compound; symmetry; functional; volume [Å³ per atom]
Pd3Sn4; C2/m; MACE-MPA-0 (machine-learned potential); 22.1
WPtAu; P4/nmm; PBEsol; 15.9